First-principles data

With rev-vdW-DF2, we obtain for the transition state for diffusion of N into the ferromagnetic Co(0001) surface (the most weakly bound atom of an adsorbed layer of 4.2 N atoms/nm² (2 per cell), with the others left on the surface, between its most stable site up to 2.15 Å deep and that 2.15 to 4.3 Å deep) a z(N) − z(top atoms of clean surface) of -2.18 Å, a distance between N and the closest Co atom of 1.71 Å, a shortest distance from this nitrogen atom to another nitrogen atom of the layer of 3.48 Å, a net charge on nitrogen (Bader partitioning) of -0.91 e and a ΔM_slab of -4.7 μ_B.
With rev-vdW-DF2, we obtain for the transition state for diffusion of N into the Co/Si-terminated CoSi(100) surface (the most weakly bound atom of an adsorbed layer of 10.3 N atoms/nm² (8 per cell), with the others left on the surface, between its most stable site on the surface and that up to 2.15 Å deep) (remark: a whole plane shifted sideways, so it may depend on the slab's size; the saddle leads to a state with a displaced host atom) a z(N) − z(top atoms of clean surface) of 0.73 Å, a distance between N and the closest Si atom of 1.68 Å, a distance between N and the closest Co atom of 1.89 Å, a shortest distance from this nitrogen atom to another nitrogen atom of the layer of 2.53 Å and a net charge on nitrogen (Bader partitioning) of -1.87 e.
With rev-vdW-DF2, we obtain for the activated complex for nitrogen diffusion into the (110) face of niobium (1.6 N atoms per nm², between the lowest-energy surface and subsurface (depth ≤ 2.15 Å) sites) a z(N) − z(top atoms of clean surface) of -0.19 Å, a distance between N and the closest Nb atom of 1.95 Å and a net charge on nitrogen (Bader partitioning) of -1.49 e.
Calculations on a subsurface N interstitial in TiSi(210) (Si/Ti termination) (axes b < c < a, the most weakly bound atom of an adsorbed layer of 10.3 N atoms/nm² (10 per cell), with the others left on the surface, most stable site up to 2.15 Å deep) with rev-vdW-DF2 (remark: the layer reconstructs the surface, and other reconstructions may be lower) yield a z(N) − z(top atoms of clean surface) of -1.00 Å, a distance between N and the closest Si atom of 1.80 Å, a distance between N and the closest Ti atom of 2.11 Å, a shortest distance from this nitrogen atom to another nitrogen atom of the layer of 2.59 Å and a net charge on nitrogen (Bader partitioning) of -1.99 e.
With rev-vdW-DF2, we obtain for subsurface interstitial N in stepped Ir(211) (7 N* per cell, areal density 9.6 nm⁻², weakest-binding one moved to its minimum-energy site in the first 2.15 Å under the surface, other N* staying adsorbed) a z(N) − z(top atoms of clean surface) of -1.05 Å, a distance between N and the closest Ir atom of 1.94 Å, a shortest distance from this nitrogen atom to another nitrogen atom of the layer of 2.81 Å and a net charge on nitrogen (Bader partitioning) of -0.79 e.